First-principles data

According to r²SCAN, Mg3Cu7Zn2 [R-3m] has a ρ × λ (worst axis) of 11.2 ×10⁻¹⁶ Ω m².